First-principles data

## MoSTe in P3m1, atomically thin sheet, layer count 3
PBE+D3(BJ) results
remark: doubtful
density of states within about 0.2 eV of the Fermi energy: 0.109 states/eV per atom

## BaSn in Cmcm
PBEsol results
density of states within about 0.2 eV of the Fermi energy: 0.414 states/eV per atom

## B20 NiSi(001) surface in P213, slab thickness = 8.9 Å
RPBE results
density of states within about 0.2 eV of the Fermi energy: 0.320 states/eV per atom

## AgIn2 intermetallic in P-3m1, (10-11) surface, slab thickness = 8.1 Å
PBE results
density of states within about 0.2 eV of the Fermi energy: 0.337 states/eV per atom

## Ti2TaW3 in P3m1, (11-20) surface, 9.0 Å film
r2SCAN results
density of states within about 0.2 eV of the Fermi energy: 1.133 states/eV per atom

## TaNbC (tantalum niobium carbide) in P3m1, (11-20) surface, slab thickness = 4.7 Å
PBEsol results
density of states within about 0.2 eV of the Fermi energy: 0.796 states/eV per atom

## base-centered orthorhombic (BCO) TiNi
r2SCAN results
density of states within about 0.2 eV of the Fermi energy: 0.540 states/eV per atom
mean carrier speed at the Fermi energy: 2.470 10⁵ m/s

## WMn2B4 (tungsten manganese boride) in Immm
r2SCAN results
density of states within about 0.2 eV of the Fermi energy: 0.291 states/eV per atom
spin polarisation of the electronic states near the Fermi level: -28.77 %
maximum atom-resolved spin moment: 2.108 μB

## Fe3Co intermetallic, (010) slab, ~8 Å thick ({110} of the parent cubic lattice), outermost Co replaced by Mn
r2SCAN results
density of states within about 0.2 eV of the Fermi energy: 0.761 states/eV per atom
spin polarisation of the electronic states near the Fermi level: -64.33 %
maximum atom-resolved spin moment: 3.654 μB

## alpha-MoSi2 in I4/mmm
PBE results
density of states within about 0.2 eV of the Fermi energy: 0.078 states/eV per atom

## TiWO4 (titanium tungsten oxide) in I-4m2, (100) surface, slab thickness = 5.8 Å
r2SCAN results
density of states within about 0.2 eV of the Fermi energy: 0.464 states/eV per atom

## NiSe (nickel selenide) in P4/nmm, atomically thin sheet, layer count 4
LDA results
density of states within about 0.2 eV of the Fermi energy: 1.193 states/eV per atom

## LiAu3 intermetallic in Pm-3m, (111) surface, slab thickness = 6.9 Å
RPBE+D3 results
remark: doubtful
density of states within about 0.2 eV of the Fermi energy: 0.424 states/eV per atom

## WZrGe2Si2(010) surface in Amm2, slab thickness = 7.1 Å
r²SCAN+D3(BJ) results
density of states within about 0.2 eV of the Fermi energy: 0.645 states/eV per atom

## hexagonal close-packed Ir(10-10) surface, slab thickness = 11.9 Å
WC results
density of states within about 0.2 eV of the Fermi energy: 1.405 states/eV per atom

## Nb2CN in C2/m, (100) surface, 20.0 Å film
RPBE results
density of states within about 0.2 eV of the Fermi energy: 0.378 states/eV per atom

## TaMoN (tantalum molybdenum nitride) in P4/nmm
PBE results
density of states within about 0.2 eV of the Fermi energy: 0.276 states/eV per atom

## D022 NbNi3(100) surface, slab thickness = 7.3 Å
PBE results
density of states within about 0.2 eV of the Fermi energy: 1.050 states/eV per atom

## wilkmanite (Ni3Se4) in C2/m
PBEsol results
density of states within about 0.2 eV of the Fermi energy: 0.543 states/eV per atom

## Ta2WN3, (10-10) film, about 9 Å thick (on the ordered crystal's own axes)
PBE results
density of states within about 0.2 eV of the Fermi energy: 0.448 states/eV per atom

## TiSTe in P3m1
rVV10 results
remark: doubtful
density of states within about 0.2 eV of the Fermi energy: 0.396 states/eV per atom

## ZrHfSe3Te in Pm, atomically thin sheet, layer count 2
PBE results
remark: doubtful
density of states within about 0.2 eV of the Fermi energy: 0.131 states/eV per atom

## η-Sn4Au(010) surface in Ccce, slab thickness = 11.8 Å
PBEsol results
remark: doubtful
density of states within about 0.2 eV of the Fermi energy: 0.520 states/eV per atom

## AlB2-type ZrB2(11-20) surface, slab thickness = 6.3 Å
PBE results
remark: doubtful: the k-mesh, or the interpolation on it, may be too coarse
density of states within about 0.2 eV of the Fermi energy: 0.379 states/eV per atom